DFT results

1. first transition state of Al-As bond breaking in the aqueous etching of AlAs by HF (modeled with the Al(OH)₂(H₂O)-AsH₂ cluster), 3 further explicit waters, etchant at 1 mol/L, a path on which the metal first binds the new group; at this point: Al-F forms and 2 H transfers: ωB97M-V/SMD//B3LYP-D4 Wiberg index of the scissile Al–As bond to the leaving group 0.82, IAO charge on the central Al atom 1.28 e, IAO atomic charge on the departing As atom -0.31 e, Al-F Wiberg bond order (forming bond) 0.17